Simulation summary

BaNi2(PO4)2 in R-3 was studied in r2SCAN+U shifted to the HSE06 gap, where its static refractive index n(0) equals 1.74, its optical permittivity ε_opt equals 3.04, its RI at 589 nm equals 1.76, its static electronic birefringence equals 0.009, its birefringence at 589 nm equals 0.009 and its Abbe's number equals 58.

Fr2NaAsBr6 in Fm-3m was studied in r2SCAN+rVV10 shifted to the HSE06 gap, where its static refractive index n(0) equals 2.06, its optical permittivity ε_opt equals 4.23, its RI at 589 nm equals 2.17, its Abbe's number equals 11, its threshold energy for direct absorption of 1 per micrometer equals 3.43 eV and its theoretical absorption onset energy minus bandgap equals 0.24 eV.